DFT results

ωB97M-V//ωB97X-D3(BJ) run on gas-phase dissociative electron attachment e⁻ + CuH(dmap) → Cu(dmap) + H⁻, dmap: 1-dimethylamino-2-propoxo (remark: not checked against measurements) finished: thermochemical threshold energy at 0 K = 1.54 eV
ωB97M-V//ωB97X-D3(BJ) run on gas-phase dissociation GeCl3(dmae)⁺ (rearranged) → GeCl3⁺ + dmae, dmae: 2-dimethylaminoethoxo (remark: not checked against measurements) finished: dissociation energy at 0 K = 4.45 eV
rev-vdW-DF2 run on the reaction MoH2(EtCp)2(g) + 2 (CH3)2NNH2(g) → Mo(s) + 2 CH3NCH2(g) + 6 C2H4(g) + 2 HCN(g) (remark: this method missed its lab check, putting depositions too far uphill) finished: electronic reaction energy = 6.01 eV, reaction free energy with each gas at 1 bar (200 °C) = -0.33 eV, reaction free energy with each gas at 1 bar (300 °C) = -1.52 eV, reaction free energy with each gas at 1 bar (400 °C) = -2.71 eV
DFT-r2SCAN run on orthorhombic MoNi3 in Pmmn, in the setting with a < b (remark: not checked against measurements) finished: share of the projected density of states at the Fermi level (Mo s orbitals) = 1 %, share of the projected density of states at the Fermi level (Mo p orbitals) = 1 %, share of the projected density of states at the Fermi level (Mo d orbitals) = 34 %, share of the projected density of states at the Fermi level (Ni s orbitals) = 5 %, share of the projected density of states at the Fermi level (Ni p orbitals) = 3 %, share of the projected density of states at the Fermi level (Ni d orbitals) = 56 %
DFT (LDA) run on hexagonal wurtzite Al0.75Sc0.25N having Mg on 6.25% of its cation sites and compensating vacancies on 2.08% of its N sites, zero external stress, random alloy modelled by one Al33Sc12Mg3N47 SQS (remark: the same calculation in r2SCAN+rVV10 missed its lab check) finished: electromechanical coupling kt² = 23.1 %
PBE0-D3(BJ)//ωB97X-D3(BJ) run on gas-phase ion-pair formation e⁻ + Ti(vinyl)(OMe)3 → Ti(vinyl)(OMe)2⁺ (rearranged) + OCH3⁻ + e⁻ (remark: not checked against measurements) finished: thermochemical threshold energy at 0 K = 9.07 eV
RPBE run on interfacial Ag in the Cu(111)/N-TiN(111) coincidence interface (N-terminated TiN), Γ = 1/0.66 atoms/nm², 4:3 interface supercell, twisted by 30°, TiN lattice strained -2.4% and -2.4% (remark: not checked against measurements; an idealized interface, with no sites tried inside the TiN) finished: segregation energy from a substitutional site in bulk Cu (negative if bound) (most stable site) = -0.06 eV
ωB97M-V//r2SCAN+rVV10 run on a-Al2O3 with a surface OH coverage of 7.2 per nm², HfCl4 adsorbed on a full inhibitor layer of (dimethylamino)trimethylsilane (bound by SiMe3(NMe2) + H* → SiC3H9* + C2H7N; 2.7 per nm²), A = 1.11 nm² per cell (remark: not checked against measurements; one patch of a glass that a learned potential made; the slab has a lower form) finished: molecular adsorption energy (negative if bound) = -1.08 eV